DFT results

compound	symmetry	case	functional	remark	result
4H-SiC	-	+1.6% biaxial strain in the (11-20) plane	PET-OMAD-S (machine-learned potential)	-	strain energy Es 8.445 meV per atom; mean in-plane stress (negative in compression) 7.999 GPa
CoCu₂Al₃	#42	at 10 GPa	PBE	-	volume 12.8 Å³ per atom
Pb₂ZnF₆	#139	at 2.5 GPa	r2SCAN+rVV10	-	direction-averaged hole mass mh (harmonic mean) 1.156 mₑ
AuAg5Cl6	R3	-	GFN1-xTB (tight binding)	-	volume 27.7 Å³ per atom
AlBP2	P3m1	+2% biaxial strain in the (0001) plane, other dimensions held	SCAN	-	direction-averaged hole mass mh (harmonic mean) 0.420 mₑ
Al2NP	P3m1	+1% biaxial strain in the (0001) plane	HSE06	-	theoretical band gap Eg 0.29 eV
PtSe2	-	sheet, +2% biaxial strain in its plane	RPBE	-	strain energy Es 8.679 meV per atom; mean normal membrane stress (tension positive) 1.680 N/m
Sn₂HfRuO₆	#87	-	PBEsol	-	volume 12.6 Å³ per atom
Ti₂CoCu	#6	-	PBEsol	-	formation energy from the elements -0.23 eV per atom
hcp Cu	-	at 9 GPa	GFN1-xTB (tight binding)	without LO-TO splitting	highest Γ-point phonon frequency 197 cm-1
K₂LiCrF₆	#225	-	r2SCAN	-	largest atomic spin magnetic moment 2.860 Bohr magnetons
ordered Zr₀.₅Ti₀.₅O₂	#13	-1% biaxial strain in the (010) plane	r2SCAN	doubtful	direction-averaged hole mass mh (harmonic mean) 1.662 mₑ